Simulation summary

Q: What does r2SCAN+rVV10 give for Fr3KCl4 (Cmmm, orthorhombic)?
A: The K–Cl nearest-neighbor distance is 3.25 Å and the Fr–Cl nearest-neighbor distance is 3.45 Å.

Task: estimate the r²SCAN result for CsPN2 (C2/c).
Answer: c-axis hole effective mass 0.81 m0 and effective mass of holes normal to the (100) plane 6.6 m0

Q: What does r²SCAN give for TlCaHfF7 (Cmcm)?
A: The electron effective mass along the a axis is 0.85 m0, the electron mass parallel to the c-axis is 1.0 m0 and the electron mass parallel to the b-axis is 2.2 m0.

Task: estimate the r²SCAN result for Hf4CrZn3 (P4/mmm).
Answer: 11 component of the elastic stiffness tensor in Voigt notation 173 GPa, 12 component of the elastic stiffness tensor in Voigt notation 111 GPa, 13 component of the elastic stiffness tensor in Voigt notation 103 GPa, 33 component of the elastic stiffness tensor in Voigt notation 153 GPa, 44 component of the elastic stiffness tensor in Voigt notation 90.7 GPa and 66 component of the elastic stiffness tensor in Voigt notation 88.1 GPa

Task: estimate the r²SCAN result for Y2Ni3PtAs4 (P-4m2).
Answer: reflectivity for light of wavelength 450 nm 47 %, reflectivity for light of wavelength 550 nm 51 %, reflectivity for light of wavelength 633 nm 51 % and reflectivity for light of wavelength 650 nm 51 %

Task: estimate the HSE result for KAgS2 (C2/c, monoclinic).
Answer: calculated energy gap 2.22 eV

Q: What does r²SCAN give for BaPd2Cu3 (P6/mmm, hexagonal)?
A: The size of the Pd NMR quadrupolar coupling CQ is 135 MHz, the frequency of the uppermost Pd NQR line is 40.5 MHz, the EFG tensor eigenvalue Vzz for Cu is 6.10 ×10²¹ V/m², the asymmetry parameter η of the Cu EFG tensor is 0.42, the size of the Cu NMR quadrupolar coupling CQ is 32.5 MHz and the frequency of the uppermost Cu NQR line is 16.7 MHz.

Task: estimate the r²SCAN result for K2Ni2PuS4 (C2/m, monoclinic).
Answer: mean atomic volume 22.1 Å3/atom